formula  space group  system  functional  remark  result
ordered Sn₀.₁₂₅Si₀.₈₇₅  I-42m  -  PBEsol  -  direction-averaged hole mass mh (harmonic mean) 0.195 m_e
Mg₂NCl  R-3m  applied [11-20]–[1-100] shear of +4.5%  PBEsol  doubtful  direction-averaged hole mass mh (harmonic mean) 0.660 m_e
Ge₆SeTe₅  Cm  under biaxial strain of -1% in the (001) plane  SCAN  doubtful  direction-averaged hole mass mh (harmonic mean) 0.143 m_e
LiAuO  Fddd  -  PBE  -  direction-averaged hole mass mh (harmonic mean) 0.351 m_e
In2Al5P7  R3m  -  PBE  -  direction-averaged hole mass mh (harmonic mean) 0.362 m_e
Ba₂ScNbO₆  P4/mmm  (001)-plane biaxial strain: -3%, cell clamped out of plane  optB88-vdW  doubtful  direction-averaged hole mass mh (harmonic mean) 1.636 m_e
ordered SnS₁.₂₅Se₀.₇₅  P3m1  -  LDA  -  direction-averaged hole mass mh (harmonic mean) 0.574 m_e
Ba2Bi2O2Se3  C2/m  -0.75% uniaxial strain along [010]  PBE  -  direction-averaged hole mass mh (harmonic mean) 0.523 m_e
zinc-blende SiGe  F-43m  -  WC  -  direction-averaged hole mass mh (harmonic mean) 0.126 m_e
SiO₂  Pna2₁  -  vdW-DF2  doubtful  direction-averaged hole mass mh (harmonic mean) 2.886 m_e
MgZn2O3  Imm2  at 15 GPa  vdW-DF-cx  -  direction-averaged hole mass mh (harmonic mean) 0.740 m_e
ordered W₀.₅Mo₀.₅S₂  P-6m2  under biaxial strain of -1.5% in the (0001) plane  GFN1-xTB (tight binding)  doubtful: it relaxed to a cell whose proportions differ from the given one's by over 8%  direction-averaged hole mass mh (harmonic mean) 0.807 m_e; strain energy per atom 5.325 meV per atom; avg. in-plane stress (+ = tension) -3.381 GPa